[GGA-PBEsol] potassium magnesium aluminum germanide K2MgAlGe2 [P-4m2]: V/N = 26.2 Å3/atom
[r²SCAN] Fe7Co16BeSn7P [I4mm]: V/N = 12.8 Å3/atom